DFT results

formula	system	functional	remark	result
amorphous SiO2 with 4.1×10¹⁴ OH/cm²	reaction O-H* + Ru(PhEt)(Et-chd) → O-Ru(PhEt)(Et-chd·H)* (Ru(PhEt)(Et-chd) = (1-ethyl-1,4-cyclohexadiene)(ethylbenzene)ruthenium) at a full inhibitor layer of bis(dimethylamino)dimethylsilane (bound by SiMe2(NMe2)2 + H* → SiC4H12N* + C2H7N; 2.1 per nm²), supercell area of 1.45 nm²	r2SCAN+rVV10	not checked against measurements; a structure isn't fully relaxed; from a constrained structure, not a true saddle; includes a rearrangement of the surface; one patch of a glass that a learned potential made; the slab has a lower form	energy of the transition state with respect to the separated reactants 3.01 eV; ΔE‡ (from the adsorbed state) 3.87 eV; increase in TS energy caused by the inhibitor, relative to the uninhibited surface, each at its best site 3.81 eV
amorphous Al2O3 with 7.2×10¹⁴ OH/cm²	reaction W(CO)6 → W(CO)5* + CO at a full inhibitor layer of (dimethylamino)trimethylsilane (bound by SiMe3(NMe2) + H* → SiC3H9* + C2H7N; 2.7 per nm²), supercell area of 1.11 nm²	rev-vdW-DF2//r2SCAN+rVV10	not checked against measurements; one patch of a glass that a learned potential made; the slab has a lower form	energy of the transition state with respect to the separated reactants 2.62 eV; ΔE‡ (from the adsorbed state) 3.16 eV; increase in TS energy caused by the inhibitor, relative to the uninhibited surface, each at its best site 1.94 eV; ΔEr for forming the adsorbed products from the non-interacting reactants 2.43 eV; ΔE_rxn (separated reactants → separated products) 1.65 eV
amorphous Si3N4 with 4.3 NH2 and 4.3 NH per nm²	reaction N-H* + WCl5 → N-WCl4* + HCl at a full inhibitor layer of acetylacetone (enol) (bound by Hacac + NH2* → C5H7O2* + NH3; 3.4 per nm²), less one molecule per cell,, 1.16 nm² cell	optB88-vdW//r2SCAN+rVV10	not checked against measurements; from a constrained structure, not a true saddle; its edge-sharing tetrahedra may be unusually reactive; one patch of a glass that a learned potential made; the slab has a lower form; the true top may be higher	energy of the transition state with respect to the separated reactants 0.14 eV; ΔE‡ (from the adsorbed state) 2.02 eV; increase in TS energy caused by the inhibitor, relative to the uninhibited surface, each at its best site 1.62 eV
bare Ru(0001)	reaction AlMe2(OiPr) → AlMe(OiPr)* + Me* (AlMe2(OiPr) = isopropoxodimethylaluminium) at a full inhibitor layer of (dimethylamino)trimethylsilane (bound by SiMe3(NMe2) → SiC5H14N* + ½ H2; 1.9 per nm²), 1.57 nm² cell	optB88-vdW//r2SCAN+rVV10	not checked against measurements; the inhibitors move aside, over an unknown barrier; the top may be a constrained point on the way into the layer	energy of the transition state with respect to the separated reactants -0.07 eV
amorphous HfO2 with 6.7 OH per nm²	reaction [C4H9S]* + HfCp2Me2 → Me* + [C4H9S]Hf(C5H5)2Me (HfCp2Me2 = bis(cyclopentadienyl)dimethylhafnium) at a full inhibitor layer of butanethiol (bound by BuSH + OH* → C4H9S* + H2O; 3.3 per nm²), 1.19 nm² cell	HSE06-D3(BJ)//r2SCAN+rVV10	not checked against measurements; an unconfirmed saddle; one patch of a glass that a learned potential made	energy of the transition state with respect to the separated reactants 0.45 eV; ΔE‡ (from the adsorbed state) 1.20 eV
bare W(110)	reaction Zr(NMe2)4 → C8H23N4Zr* + H* (by C-H scission; Zr(NMe2)4 = tetrakis(dimethylamido)zirconium) at a full inhibitor layer of butanethiol (bound by BuSH → C4H9* + S* + ½ H2; 2.7 per nm²), 1.48 nm² cell	rev-vdW-DF2//r2SCAN+rVV10	not checked against measurements	energy of the transition state with respect to the separated reactants 0.02 eV; ΔE‡ (from the adsorbed state) 0.54 eV; increase in TS energy caused by the inhibitor, relative to the uninhibited surface, each at its best site 3.23 eV; ΔEr for forming the adsorbed products from the non-interacting reactants -0.38 eV
hydroxylated monoclinic ZrO2(-111), with 4.5 bridging OH per nm²	reaction O-H* + Ru(tmm)(CO)3 → O-Ru(CO)3(tmm·H)* (Ru(tmm)(CO)3 = tricarbonyl(trimethylenemethane)ruthenium) at a full inhibitor layer of butylphosphonic acid (bound by BuPO3H2 + OH* → PC4H10O3* + H2O; 4.5 per nm²), 1.33 nm² cell	ωB97M-V//r2SCAN+rVV10	not checked against measurements; a structure isn't fully relaxed; from a constrained structure, not a true saddle; other bonds change too; the reference layer relaxed to a lower form	energy of the transition state with respect to the separated reactants 6.90 eV; ΔE‡ (from the adsorbed state) 7.59 eV; increase in TS energy caused by the inhibitor, relative to the uninhibited surface, each at its best site 6.46 eV
bare TiN(100) surface	reaction [CH3O]* + Mo(NtBu)2(NMe2)2 → NMe2* + [CH3O]Mo(NtBu)2(NMe2) (Mo(NtBu)2(NMe2)2 = bis(tert-butylimido)bis(dimethylamido)molybdenum) at a full inhibitor layer of trimethoxy(propyl)silane (bound by Si(nPr)(OMe)3 → SiC5H13O2* + CH3O*; 1.7 per nm²), less one molecule per cell,, supercell area of 1.78 nm²	rev-vdW-DF2//r2SCAN+rVV10	not checked against measurements; from a constrained structure, not a true saddle; the constraint may raise the top; the products lie above the transition state	energy of the transition state with respect to the separated reactants 0.31 eV